Computed values

According to r²SCAN on r²SCAN+rVV10 geometries, a surface N atom (bonded to H and Si, and to Ta of the adsorbate; 1.1 Å below the adsorbate-free surface's top heavy atom) beside intact adsorbed TaCl5 on amorphous Si3N4 with 4.3 NH2 and 4.3 NH per nm² (coverage 0.86 per nm²) (remark: one small patch, and a learned potential made the glass; the surface is metastable, as it has a lower form; a bond of the surface opens) has a ground-state QTAIM charge of N of -1.69 e and a Bader charge on N in the core-hole state, including the charge of the hole of -1.44 e. According to rev-vdW-DF2//r²SCAN+rVV10, pyridine adsorbed on clean Pt(111) (surface cell area 1.07 nm²) (remark: this method missed its lab check on desorption; its electronic state is in doubt) has a molecular ΔE_ads (negative for binding) of -1.61 eV. According to rev-vdW-DF2, Si_Ta in the outermost atomic layer of Ta(110) has a h_Si above the clean-surface top atomic plane of -0.19 Å, an off-center displacement of Si of 0.19 Å, a d_min(Si–Ta) of 2.70 Å, a Bader charge on Si of -0.92 e and a maximum relaxation distance of any host atom of 0.06 Å. According to r²SCAN ΔSCF, an O atom (neighbours Ga at 1.86 Å (which has 4 O), Zn at 1.93 Å (4 O), In at 2.08 Å (4 O); 2.6 Å from the defect) at interstitial H (charge -1; as H on metal; nearest metals Zn at 1.7 Å, In at 1.9 Å, Ga at 2.9 Å, Zn at 3.4 Å and Zn at 3.5 Å) in amorphous multicomponent oxide with In, Ga and Zn cations in a mole ratio of 1:1:2 (remark: not checked against measurements; a learned potential made the glass; usually not the lowest form at this charge; without the cell's charged background, about 0.2 eV higher per unit of positive charge) has an O 1s core-level shift (CLS) from the mean O binding energy in the pristine film of -0.02 eV.